{"compound": "Janus SnSSe", "space_group": "P3m1", "system": "sheet, 3 layers", "method": "r²SCAN+D3(BJ)", "remark": "doubtful", "ionisation energy [eV]": 5.98}
{"compound": "trigonal SnGe₂Se₂Te", "space_group": "P3m1, #156", "system": "(11-20) surface, 4.1 Å film", "method": "HSEsol", "ionisation energy [eV]": 5.39}